Calculated properties

| formula | symmetry | method | frequency of the lowest Γ-point optical mode (negative values denote imaginary frequencies) [1/cm] |
|---|---|---|---|
| hexagonal TiAs (titanium arsenide) | P-6m2 | PBEsol | 262.2 |